Simulation summary

Ac1 Al1 O4 Sr1 in #107 by HLE16 -> mean electronic relative permittivity 3.643, long-wavelength refractive index (mean over directions) 1.909, birefringence (extraordinary less ordinary index) -0.001
beta-gallium oxide in #12, (010) biaxial strain, ε∥ = +3%, ε⊥ = 0 by GFN1-xTB (tight binding) -> energy relative to the unstrained cell 16.52 meV/atom, mean in-plane stress, positive in tension 7.305 GPa
Ag1 Lu1 Zn1 in #189 by PBEsol -> volume 19.0 Å³/atom
BiSb3S6 in Pm by LDA -> energy of formation -0.33 eV/atom
Cd1 S2 Se1 Te1 Zn3 in #38 by HSE06 -> theoretical band gap 1.71 eV
B3 N2 P1 in #44 by SOGGA11 -> bulk modulus 284 GPa
VCuSe2 in P63mc by PBEsol+DMFT -> largest lasting moment of a d shell in the paramagnet 0.312 μB, largest instantaneous moment of a d shell 1.967 μB
Mo1 O6 W1 in #35 by r2SCAN+rVV10 -> energy of formation -2.19 eV/atom
As1 Bi3 Y4 in #65 by mBEEF -> density of states within about 0.4 eV of the Fermi level 0.145 states/eV per atom
cubic perovskite BaNbO3 by PBEsol -> bulk modulus 188 GPa
Hg3MoN4 in Pmn21 by r2SCAN+rVV10 -> energy of formation 0.47 eV/atom
Ti3As4 in I-43d by PBEsol -> theoretical band gap 0.00 eV